Rh2Mo3O12 in Pbcn was studied in r2SCAN meta-GGA, where its bulk modulus equals 42 GPa.

MnFe3Al2 in Cmmm was studied in r2SCAN meta-GGA, where its bulk modulus equals 129 GPa.